Computed values

With optPBE-vdW, we obtain for the Sc7Co2Se2 (010) surface in Imm2, No. 44 (6.9 Å thick film) a density of states N(E) averaged over approximately EF ± 0.2 eV of 1.271 states/eV per atom. With PBEsol, we obtain for In6P5As in Pmm2 a calculated width of the largest electronic gap close to EF of 0.357 eV and a calculated energy gap between occupied and unoccupied states of 0.357 eV. With LDA, we obtain for the Ba2TiMnSe6 (10-10) surface in P-3m1, No. 164 (18.0 Å thick film) (remark: not the ground state) a density of states N(E) averaged over approximately EF ± 0.2 eV of 0.334 states/eV per atom, a spin polarization around the Fermi energy of -3.05 % and a maximum site-projected spin moment of 2.716 μB. With r²SCAN+rVV10, we obtain for a neutral Al antisite on the Fe site in LuFe4Al8 in I4/mmm, No. 139 (26-atom simulation cell, with respect to the elemental phases) an energy of formation of 0.70 eV.